{"formula": "Ba2LaFeO6", "sg": "Fm-3m, No. 225", "xc": "MACE-MPA-0 (machine-learned potential)", "remark": "not the ground state", "volume [Å^3/atom]": 15.3}
{"formula": "CoPtGe", "sg": "F-43m, No. 216", "case": "on the lattice of RhPtGe", "xc": "HSE06 hybrid DFT", "remark": "without LO-TO splitting", "highest phonon wavenumber at q = 0 (without LO–TO splitting) [1/cm]": 232}